Compound	Symmetry	Functional	Average on-site force constant of Ac [N/m]	Average on-site force constant of Ti [N/m]	Average on-site force constant of As [N/m]	Average on-site force constant of O [N/m]
orthorhombic AcTiAsO2	Cmcm, No. 63	r²SCAN	173	175	120	147